Computed values

When cubic Ag4InBi (space group F-43m, cubic) is calculated with TM, the volume is 20 Å³/atom.